DFT results

RuO4 adsorbed on a full inhibitor layer of 1,2,4-triazole (bound by triazole → C2H3N3*; 3.8 per nm²), less one molecule per cell, on bare Ru(0001) (1.57 nm² cell) was studied in rev-vdW-DF2//r²SCAN+rVV10 (remark: not checked against measurements), where its ΔE$_{ads}$ for the molecularly adsorbed state (negative = stable) equals -3.44 eV.
BCl3 adsorbed on amorphous HfO$_{2}$ surface with an OH density of 6.7 nm⁻² (lateral cell area: 1.19 nm²) was studied in ωB97M-V//r²SCAN+rVV10 (remark: not checked against measurements; includes a surface proton's move; one patch of a glass that a learned potential made), where its ΔE$_{ads}$ for the molecularly adsorbed state (negative = stable) equals -2.25 eV.
Within rev-vdW-DF2//r²SCAN+rVV10, MoO2Cl2 adsorbed on a full inhibitor layer of benzaldehyde (bound by benzaldehyde → C7H5O* + ½ H2; 2.0 per nm²) on bare Mo(110) (1.54 nm² cell) (remark: not checked against measurements) is found to have a ΔE$_{ads}$ for the molecularly adsorbed state (negative = stable) of -2.24 eV.
(cyclopentadienyl)indium adsorbed on a full inhibitor layer of (dimethylamino)trimethylsilane (bound by SiMe3(NMe2) + H* → SiC3H9* + C2H7N; 2.8 per nm²) on amorphous SiO2 with 4.1 OH per nm² (1.45 nm² cell) was studied in ωB97M-V//r²SCAN+rVV10 (remark: not checked against measurements; one patch of a glass that a learned potential made; the slab has a lower form), where its ΔE$_{ads}$ for the molecularly adsorbed state (negative = stable) equals -0.52 eV.
Within r²SCAN+rVV10, bis(cyclopentadienyl)cobalt adsorbed on a full inhibitor layer of acetic acid (bound by AcOH → C2H3O2* + ½ H2; 6.7 per nm²) on clean Cu(111) surface (lateral cell area: 1.48 nm²) (remark: not checked against measurements) is found to have a ΔE$_{ads}$ for the molecularly adsorbed state (negative = stable) of -0.44 eV.
MoOCl4 adsorbed on a full inhibitor layer of aniline (bound by aniline → C6H6N* + ½ H2; 4.5 per nm²) on bare TiN(100) (1.78 nm² cell) was studied in optB88-vdW//r²SCAN+rVV10 (remark: not checked against measurements; its electronic state is in doubt; the adsorbed precursor is ionized, so this holds only at about one per cell), where its ΔE$_{ads}$ for the molecularly adsorbed state (negative = stable) equals -1.37 eV.
Within r²SCAN+rVV10, dicarbonyl(cyclopentadienyl)(ethyl)ruthenium adsorbed on Si(100)-(2×1), with one H on each dimer atom (1.18 nm² cell) (remark: not checked against measurements) is found to have a ΔE$_{ads}$ for the molecularly adsorbed state (negative = stable) of -0.51 eV.
MoCl5 adsorbed on fully OH-covered 4H-SiC(0001) with one OH on each top Si site (lateral cell area: 0.98 nm²) was studied in rev-vdW-DF2//r²SCAN+rVV10 (remark: not checked against measurements; on the hexagonally stacked one of this polytype's two terraces), where its ΔE$_{ads}$ for the molecularly adsorbed state (negative = stable) equals -0.39 eV.
MoO2Cl2 adsorbed on a full inhibitor layer of benzenethiol (bound by PhSH + OH* → C6H5S* + H2O; 2.7 per nm²), less one molecule per cell, on amorphous Al$_{2}$O$_{3}$ surface with an OH density of 7.2 nm⁻² (lateral cell area: 1.11 nm²) was studied in rev-vdW-DF2//r²SCAN+rVV10 (remark: not checked against measurements; one patch of a glass that a learned potential made; the slab has a lower form), where its ΔE$_{ads}$ for the molecularly adsorbed state (negative = stable) equals -1.19 eV.
(cyclopentadienyl)tris(dimethylamido)hafnium adsorbed on a full inhibitor layer of 1-hexyne (bound by BuCCH → C6H9* + ½ H2; 5.4 per nm²) on clean W(110) surface (lateral cell area: 1.48 nm²) was studied in optB88-vdW//r²SCAN+rVV10 (remark: not checked against measurements), where its ΔE$_{ads}$ for the molecularly adsorbed state (negative = stable) equals -0.84 eV.
Within HSE06-D3(BJ)//r²SCAN+rVV10, butanethiol adsorbed on β-Si3N4(0001) with 6.0 Cl and 6.0 NH per nm² (1.50 nm² cell) (remark: not checked against measurements) is found to have a ΔE$_{ads}$ for the molecularly adsorbed state (negative = stable) of -0.43 eV.
(ethylcyclopentadienyl)(pyrrolyl)ruthenium adsorbed on Cu$_{2}$O(100) surface bearing 5.6 bridging OH groups per nm², representing the native oxide of copper (lateral cell area: 1.43 nm²) was studied in rev-vdW-DF2//r²SCAN+rVV10 (remark: not checked against measurements), where its ΔE$_{ads}$ for the molecularly adsorbed state (negative = stable) equals -0.97 eV.